{"compound": "Hf5AlPb2", "system": "(101) film, about 7 Å thick, with Bi for the outermost Pb", "method": "TM", "density of states within about 0.2 eV of the Fermi energy [states/eV per atom]": 0.947}